Cd2 S1 Se2 Zn1 in Cmc2_1, No. 36, temperature: 300, mass of: Cd, mass: 200.6 by Boltzmann equation in r2SCAN+rVV10, with Cd's mass set to 200.6 => share of the lattice thermal conductivity that is tunnelling between modes at 300 K by the Boltzmann equation in r2SCAN, with one element's mass changed 1.47 %, share of the heat-carrying phonons' scattering that is by four-phonon collisions at 300 K by the Boltzmann equation in r2SCAN, with one element's mass changed 26.2 %, free path beyond which half of the heat is carried at 300 K by the Boltzmann equation in r2SCAN, with one element's mass changed 182.3 nm, lattice thermal conductivity along a at 300 K by the Boltzmann equation in r2SCAN, with one element's mass changed 3.64 W/(m K), lattice thermal conductivity along b at 300 K by the Boltzmann equation in r2SCAN, with one element's mass changed 4.09 W/(m K), lattice thermal conductivity along c at 300 K by the Boltzmann equation in r2SCAN, with one element's mass changed 4.33 W/(m K)
hexagonal WC in P-6m2, No. 187, (11-20) slab by r²SCAN => work function 4.68 eV; vs measured: WC (P-6m2): work function = 4.3 eV
Ba1 K3 Nb4 O12 in Im-3m, No. 229 by r²SCAN => root-mean-square Fermi velocity 5.21 10⁵ m/s
Fe4 O9 Ti2 in Cc, No. 9 by Meep, on r2SCAN+U with the gap of HSE06 => wire-grid extinction ratio at 248 nm 25.5 dB, wire-grid transmittance at 248 nm 49 %
S1 Se1 Si1 in P2_1/c, No. 14 by r²SCAN => electronic permittivity 4.75
Ni2V4O9 in Cc by r²SCAN => formation energy -2.26 eV per atom
Mg1 O4 Zn3 in Cm, No. 8 by B3LYP => magnetic moment 0.00 μB per atom
Al1 Ba1 La1 O4 in P2_12_12_1, No. 19 by r2SCAN+rVV10 => shear modulus 58 GPa, Young's modulus 149 GPa
Ba3 Br2 Sn1 in Immm, No. 71 by TASK => calculated excess of the least direct gap over the band gap in TASK 0.20 eV
Bi1 Sn2 Te1 in R-3m, No. 166 by r2SCAN+rVV10 => volume 30.9 Å³ per atom
Li4Ni3Mn5O16 in P2/m by HSE => magnetic moment 0.54 μB per atom
N1 Sc1 Zr1 in P-6m2, No. 187 by anisotropic Eliashberg theory in r2SCAN => superconducting temperature by anisotropic Eliashberg theory in r2SCAN, with any correction for spin-orbit coupling 3.0 K
Mg1 Sb2 Te4 in R-3m, No. 166 by vdW-DF3-opt2 => magnetic moment 0.00 μB per atom
O3 Pb1 Te1 in P4_1, No. 76 by Boltzmann equation in the hybrid HSE06 => mean width of the phonons, as a share of their frequency, in HSE06 at 300 K 9.9 %
Mg3ZnSe4 in Pmn21 by HSE => calculated band gap 3.39 eV
F6 Li1 Ni1 Rh1 in P4_2nm, No. 102 by Boltzmann equation in r2SCAN+U => share of the lattice thermal conductivity that is tunnelling between modes at 300 K by the Boltzmann equation in r2SCAN+U 4.91 %, mean width of the phonons, as a share of their frequency, in r2SCAN+U at 300 K 2.4 %